scheelite-type hafnium germanate, In atom occupying a Ge lattice site, 1-in-4 replacement by MACE-MPA-0+D3(BJ) (machine-learned potential) -> ΔE_sub 2.31 eV
B2 LiPd, Pt atom occupying a Pd lattice site, 1-in-16 replacement by RPBE (remark: doubtful: it includes the strain energy of another functional's geometry) -> ΔE_sub -0.08 eV
germanium monosulfide, Br atom occupying a S lattice site in a sheet, 1-in-16 replacement by PBEsol (remark: doubtful: it includes the strain energy of another functional's geometry) -> ΔE_sub 0.76 eV
SnSi5C6 (Cm), B atom occupying a Si lattice site (site 3 of 5), 1-in-10 replacement by AM05 (remark: doubtful: it includes the strain energy of another functional's geometry) -> ΔE_sub 2.13 eV